Calculated properties

gaseous CHFCl2, name: dichlorofluoromethane | CCSD(T)//ωB97X-D3(BJ) (remark: not checked against measurements) | adiabatic electron affinity (the anion is in loosely held pieces) 0.70 eV
gaseous PH2(SiH3), name: (silyl)phosphine | r2SCAN-D4//ωB97X-D3(BJ) (remark: not checked against measurements; the ion is at best metastable) | adiabatic electron affinity -0.41 eV | anion vertical detachment energy 0.74 eV